Task: estimate the r2SCAN result for rhombohedral Ta₅W₂ in R3̄m.
Answer: intrinsic resistivity at 300 K 13.9 uOhm cm

Task: estimate the r2SCAN result for monoclinic Lu₂CuAl₃ in Cm.
Answer: intrinsic resistivity at 300 K 31.8 uOhm cm

Task: estimate the PBEsol result for orthorhombic BaY in Pmmn.
Answer: intrinsic resistivity at 300 K 99.4 uOhm cm

Q: What does r2SCAN give for tetragonal Mo₂Al in I4/mcm?
A: The intrinsic resistivity at 300 K is 60.6 uOhm cm.

Q: What does PBEsol give for monoclinic MoNi in P2₁/m?
A: The intrinsic resistivity at 300 K is 18.8 uOhm cm.

Q: What does PBEsol give for orthorhombic RuRh₃ in Cmmm?
A: The intrinsic resistivity at 300 K is 6.7 uOhm cm.

Task: estimate the r2SCAN result for tetragonal TiNbMoGe in P4mm.
Answer: intrinsic resistivity at 300 K 29.0 uOhm cm

Q: What does r2SCAN give for rhombohedral NiCoGe₂Si₂ in R3m?
A: The intrinsic resistivity at 300 K is 9.3 uOhm cm.